Computed values

| Compound | System | Method | Remark | Result |
|---|---|---|---|---|
| Si(111), with one H on each top Si atom | etch step (*Si)SiH2(OH) → *Si(OH) + SiH2(g) (SiH2 leaving), 1.15 nm² cell | ωB97M-V//r2SCAN+rVV10 with a CCSD(T) cluster correction | r2SCAN+rVV10 missed its lab check on barriers; the products lie above the transition state; the saddle covers only part of the step | E_act 2.03 eV |
| H-terminated Si0.5Ge0.5(100)-(2×1) with one H per dimer atom | etch step (*Ge)(*Si)Si(OH)2 + H2O(g) → (*Ge)Si(OH)3 + *SiH (H2O breaking the Si-Si back bond; once the site has reacted with 1 H2O), at the Si that starts bonded to O at 1.64, O at 1.65, Si at 2.36 and Ge at 2.41 Å, whose 2.36 Å bond breaks, 1.22 nm² cell | HSE06-D3(BJ)//r2SCAN+rVV10 | r2SCAN+rVV10 missed its lab check on barriers; one random arrangement of the alloy | intrinsic activation barrier (referenced to the adsorbed reactants) 1.30 eV; transition-state energy relative to the separated reactants 0.84 eV; reverse barrier height 1.63 eV |